Within SevenNet-l3i5 (machine-learned potential), ZrNbCN [P3m1] is found to have a K_0 of 280 GPa.